OH-terminated α-cristobalite SiO2(101) with 4.9 single Si-OH groups per nm², band of the torsion of OH bonded to Si (one mode per cell) at the reacting site after the step Hf-O-H* + HfCl4 → Hf-O-HfCl3* + HCl (earlier: HfCl4 binds at O-H and loses Cl as HCl, then H2O replaces the grafted group's Cl with OH, releasing HCl (three times)), in-plane cell area of 1.6 nm²
functional: r2SCAN+rVV10
remark: not checked against measurements; the product may have lower forms; less sure, as it couples to atoms that were held
absolute IR intensity A per cell (E-field perpendicular to the surface): 0.8 km/mol

Si(100)-(2×1), with one H on each dimer atom, band of the rock of CH3 bonded to C (mixed with the rock of CH2 bonded to two C; rock of CH2 bonded to C and Si; one mode per cell) at the reacting site after the step Si-H* + Si(nPr)(OMe)3 → Si-Si(nPr)(OMe)2* + MeOH, 1.2 nm² cell
functional: r2SCAN+rVV10
remark: not checked against measurements; the product may have lower forms
absolute IR intensity A per cell (E-field perpendicular to the surface): 12 km/mol

β-Si3N4(0001) (NH2: 6.0 nm⁻², NH: 6.0 nm⁻²), band of the N-H stretch of weakly hydrogen-bonded NH bonded to two Si (one mode per cell) at the reacting site after the step N-H* + Ru(EtCp)(dmpd) → N-Ru(EtCp)* + Hdmpd (dmpd = 2,4-dimethylpentadienyl), in-plane cell area of 1.5 nm²
functional: r2SCAN+rVV10
remark: not checked against measurements; the product may have lower forms
absolute IR intensity A per cell (E-field perpendicular to the surface): 7.7 km/mol